Compound	System	Theory	Spin moment inside the atomic spheres of the oxygen at 6.16 fs [Bohr magnetons]	Spin moment inside the atomic spheres of the oxygen at 12.83 fs [Bohr magnetons]	Spin moment inside the atomic spheres of the oxygen at 23.12 fs [Bohr magnetons]	Spin moment inside the atomic spheres of the oxygen at 34.39 fs [Bohr magnetons]	Spin moment inside the atomic spheres of the oxygen at 51.13 fs [Bohr magnetons]
bare anatase TiO2(101)	recoil ejection of O from the surface, kick 25° from the outward normal at a random open azimuth to the O atom, which has 2 O-Ti bonds to the surface and is outermost, 1.16 nm² cell at 0 K, one trajectory after a recoil of 9.531 eV	r²SCAN molecular dynamics	0.00	0.81	1.01	1.17	1.29